Calculated properties

SrNb2Si2C (space group P4/mmm) by HSE06 (remark: without LO-TO splitting) -> highest-frequency Γ mode without LO–TO splitting 623 cm^-1
orthorhombic AlGaCuZr (space group Pmmm) by PET-MAD-S 1.6 (machine-learned potential) -> Hill-averaged shear modulus GH 61.41 GPa, polycrystalline Young's modulus (Hill) 154.4 GPa, Poisson's ratio (Hill) 0.257, isotropic aggregate VP 5.360 km s⁻¹, aggregate shear-wave velocity VS 3.065 km s⁻¹, Debye temperature from elastic wave velocities 402.6 K
monoclinic Ga2Cu2SeS3 (space group C2) by r²SCAN -> Hill-averaged shear modulus GH 37.00 GPa, polycrystalline Young's modulus (Hill) 96.34 GPa, highest phonon frequency at q = 0 for the cell used in the calculation 350.3 cm^-1, energy of mixing ΔE_mix (reference states: CuGaSe2 and CuGaS2, both in space group I-42d) 5.108 meV/atom, Poisson's ratio (Hill) 0.302, isotropic aggregate VP 5.245 km s⁻¹
trigonal ZrHf3Se8 (space group P-3m1), pressure: 2 GPa by PBE0-1/3 -> computed lowest direct band-gap energy E_dir 2.780 eV
orthorhombic Al3PtZr2 (space group Cmmm) by TM -> density of electronic states g(E) within roughly 0.2 eV on either side of the Fermi level 0.599 states/eV per atom
triclinic AgTeO (space group P1), -1% (001) biaxial strain by PBEsol -> maximum first-shell bond length around oxygen 1.913 Å, perpendicular strain ε⊥ along the (001) normal 1.339 %
Ta2Nb4Mo5W (space group Cm) by SevenNet-l3i5 (machine-learned potential) -> Hill-averaged shear modulus GH 44.43 GPa, polycrystalline Young's modulus (Hill) 125.0 GPa, highest phonon frequency at q = 0 for the cell used in the calculation 230.9 cm^-1, energy of mixing ΔE_mix (reference states: TaNb2Mo3 and TaNb2W3, both in space group P2/m) 2.832 meV/atom, Poisson's ratio (Hill) 0.407, isotropic aggregate VP 5.000 km s⁻¹
hexagonal GaZnPt (space group P-62m) by PET-OMat-S (machine-learned potential) -> Hill-averaged shear modulus GH 30.62 GPa, polycrystalline Young's modulus (Hill) 84.59 GPa, c11 175.9 GPa, c12 124.6 GPa, c13 103.6 GPa, c33 114.3 GPa
cubic barium hexafluoropalladate (space group Fm-3m) by PBEsol -> volume 21.9 Å^3/atom
BaTiN2 (space group I-42d) by PET-MAD-S 1.6 (machine-learned potential) -> formation energy -1.50 eV per atom
monoclinic SnW2S3Se3 (space group Cm), +0.8% (001) biaxial strain by HSE06+D3(BJ) -> volume 19.8 Å^3/atom
trigonal Al4In2P3As3 (space group P3m1), +2% (0001) biaxial strain by GFN1-xTB (tight binding) -> ΔE vs. the undeformed cell 6.362 meV/atom, ⟨σ∥⟩ (tension positive) 2.157 GPa
tetragonal PbSiGe6 (space group I-4), +2% (001) biaxial strain by r²SCAN -> volume 24.9 Å^3/atom
tetragonal MgTa3 (space group P4/mmm), at the lattice parameters of Ta3In by GAM -> wavenumber of the lowest-lying optical phonon at the Brillouin zone centre (negative if imaginary) 117.0 cm^-1
orthorhombic TaCu3S2Te2 (space group Cmm2), uniaxial [010] strain of +1.5% by r²SCAN -> static dielectric constant 7.4
cubic ZnMg6Si (space group Pm-3) by PBEsol (remark: without LO-TO splitting) -> highest-frequency Γ mode without LO–TO splitting 398 cm^-1
tetragonal Sn7In (space group I-42m) by PBEsol (remark: without LO-TO splitting) -> highest-frequency Γ mode without LO–TO splitting 141 cm^-1
Pb2CdS3 (space group Immm), +4.5% biaxial strain in the (001) plane by PET-MAD-S 1.6 (machine-learned potential) -> volume 25.9 Å^3/atom
tetragonal OsSmGe3 (space group I4mm), at the lattice parameters of LaOsGe3 by PBEsol+SOC -> total magnetic moment per atom 1.11 μB per atom
orthorhombic AuPt (space group Pmmn) by LDA -> formation energy 0.07 eV per atom
tetragonal sodium yttrium oxide (space group I41/amd) by r²SCAN -> lattice thermal conductivity at 300 K, averaged over x, y and z 8.618 W/m-K, phonon thermal conductivity κph in the plane normal to c at 300 K 9.224 W/m-K, κL along the c axis at 300 K 7.407 W/m-K, mean κ_lat of the monoisotopic crystal at T = 300 K 8.620 W/m-K
trigonal Sc3Sb2Se (space group P-3m1), at the lattice parameters of Y3Sb2Se by SCAN -> density of electronic states g(E) within roughly 0.2 eV on either side of the Fermi level 0.478 states/eV per atom
monoclinic OsRb2O2F4 (space group C2/m), [010]–[100] shear strain: +2.25% by r²SCAN-L -> computed band gap 1.43 eV
tetragonal SnAl4Sb (space group P4/mmm) by PBEsol -> wavenumber of the lowest-lying optical phonon at the Brillouin zone centre (negative if imaginary) 49.49 cm^-1, phonon contribution to the basal-plane electrical resistivity at 300 K 23.51 micro-ohm cm, e-ph resistivity at 300 K (I ∥ c) 13.21 micro-ohm cm, λ 1.039, electronic mean free path at T = 300 K 5.084 nm